Computed values

HSEsol predicts that tetragonal Pd6Pt2Zn3Cd (space group I4mm, no. 107) has a mean atomic volume of 14.4 Å³/atom. HSE predicts that WMo4N5 (space group P-6m2) has a density of states N(E) averaged over approximately EF ± 0.4 eV of 0.470 states/eV per atom. r2SCAN+SOC predicts that C incorporated on the P sublattice in monoclinic Ba2ScP2 (space group C2/c, no. 15) (substitution level 1/12) has a density of states N(E) averaged over approximately EF ± 0.4 eV of 0.552 states/eV per atom. HSE gives hexagonal Zr3Ta2Ge3 (space group P63/mcm, no. 193) a density of states N(E) averaged over approximately EF ± 0.4 eV of 0.446 states/eV per atom. MACE-MPA-0+D3(BJ) (machine-learned potential) predicts that tetragonal PbCdZn2Se4 (space group I-4, no. 82) has an elastic stiffness constant C11 of 54.51 GPa, an elastic stiffness constant C12 of 36.62 GPa, an elastic stiffness constant C13 of 35.82 GPa, an elastic stiffness constant C33 of 37.33 GPa and an elastic stiffness constant C44 of 5.05 GPa. HSE predicts that the trigonal HfTi2SiC4 (11-20) surface (space group P3m1, no. 156) (8.4 Å thick layer) has an E_vac − E_CBM of 2.75 eV. HSE predicts that Sb incorporated on the In sublattice in zinc-blende InAs (substitution level 1/16) (remark: doubtful: it includes the strain energy of another functional's geometry) has an energy of substitution of 2.16 eV. GGA-PBEsol gives Mg incorporated on the In sublattice in tetragonal TiIrRhIn (space group I-4m2, no. 119) (substitution level 1/8) a density of states N(E) averaged over approximately EF ± 0.4 eV of 0.323 states/eV per atom. r²SCAN gives monoclinic InPS (space group P21/m, no. 11) a density of states N(E) averaged over approximately EF ± 0.4 eV of 0.123 states/eV per atom. HISS gives a sheet of HfZrS4 (space group C2/m) (2 layers) a computed band gap of 2.40 eV. HSE predicts that the rhombohedral RhPtCu2 (11-20) surface (space group R3m, no. 160) (5.3 Å thick layer) has a density of states N(E) averaged over approximately EF ± 0.2 eV of 0.500 states/eV per atom. HSE gives the tetragonal TaPd5Al4 (101) surface (space group P4/mmm, no. 123) (5.8 Å thick layer) (remark: doubtful: the k-mesh, or the interpolation on it, may be too coarse) an electron work function of 4.23 eV. GGA-PBEsol predicts that Ni2PdSi4 (space group Cm) has a mean atomic volume of 13.5 Å³/atom. optB86b-vdW predicts that a neutral Ag vacancy in Pd2AgZn (space group P4/mmm) (32-atom cell, from the pure elements) (remark: doubtful: it includes the strain energy of another functional's geometry) has a formation enthalpy of 1.58 eV. GGA-PBEsol predicts that the cubic Cr2Al3 (110) surface (space group P4132, no. 213) (9.1 Å thick layer) has an electron work function of 4.27 eV. PBEsol+D3 gives the (100) surface of SnTe3 (space group P4/nmm) (6.6 Å film) a density of states N(E) averaged over approximately EF ± 0.2 eV of 0.357 states/eV per atom. mBEEF predicts that the rhombohedral BaSrRhGe (11-20) surface (space group R3m, no. 160) (4.3 Å thick layer) (remark: doubtful) has a density of states N(E) averaged over approximately EF ± 0.2 eV of 0.814 states/eV per atom. HSE predicts that Ge incorporated on the N sublattice in orthorhombic Al3NP2 (space group Imm2, no. 44) (substitution level 1/9) (remark: doubtful: it includes the strain energy of another functional's geometry) has an energy of substitution of 4.18 eV. r²SCAN gives Rb2Cs2Au8As3P (space group C222) an average distance from As to its 4 nearest neighbors of 2.438 Å. GGA-PBEsol predicts that a neutral P-on-As antisite defect in orthorhombic In4NPAs2 (space group Pmm2, no. 25) (supercell of 32 atoms) has a computed energy of the lowest unoccupied state relative to the highest occupied state of 0.000 eV. N12 predicts that the orthorhombic InGaNAs (110) surface (space group Pmc21, no. 26) (6.6 Å thick layer) (remark: doubtful: it includes the strain energy of another functional's geometry) has a surface energy σ of 0.51 J/m^2. GAM gives Sb incorporated on the Ta sublattice in tetragonal TaPd (space group P4/nmm, no. 129) (substitution level 1/16) an energy of substitution of -0.35 eV. GGA-PBEsol predicts that a neutral Si vacancy (site 9 of 9) in GeSi9C2 (space group Pmm2) (48-atom cell) has a density of states N(E) averaged over approximately EF ± 0.4 eV of 0.111 states/eV per atom. r²SCAN gives a neutral Ga vacancy in PtGaGe (space group F-43m) (24-atom cell) (remark: doubtful) a density of states N(E) averaged over approximately EF ± 0.4 eV of 0.387 states/eV per atom. DFT-LDA predicts that the tetragonal CaInAs (100) surface (space group P4/nmm, no. 129) (12.5 Å thick layer) has a density of states N(E) averaged over approximately EF ± 0.2 eV of 0.309 states/eV per atom. LAK gives a neutral H vacancy (site 1 of 2) in CaH4SeO6 (space group C2/c) (24-atom cell, from the pure elements) (remark: doubtful: it includes the strain energy of another functional's geometry) a formation enthalpy of 3.21 eV. HSE gives As incorporated on the P sublattice (next to 2 Pd and 2 Si) in orthorhombic PdSi2P3 (space group Imm2, no. 44) (substitution level 1/15) an energy of substitution of 0.25 eV. r²SCAN gives a neutral missing Al atom in hexagonal SrAl2As2 (space group P63/mmc, no. 194) (supercell of 40 atoms) a computed energy of the lowest unoccupied state relative to the highest occupied state of 0.000 eV. HSE gives Hg substituting for In in AuAg2In (space group P4/mmm) (1 in 8) an energy of substitution of 0.28 eV. mBEEF predicts that tetragonal Zn2PCl (space group I-42d, no. 122) has a hole effective mass mh* harmonically averaged over directions of 1.002 m_0. r²SCAN gives the rhombohedral Cd3ZnS4 (11-20) surface (space group R3m, no. 160) (8.1 Å thick layer) an E_vac − E_CBM of 4.05 eV. HSE gives a neutral missing Ti atom in tetragonal TiAuIn2 (space group P4/mmm, no. 123) (32 atoms per supercell, pure elements as reference) (remark: doubtful: it includes the strain energy of another functional's geometry) a formation enthalpy of 0.78 eV.